First-principles data

1. interstitially incorporated O$_2$ molecule in amorphous-phase InGaZnO$_4$, mean over sites beside voids: HISS (remark: a learned potential made the glass; not checked against measurements, and a related check on crystals missed) effective U of the defect 0.44 eV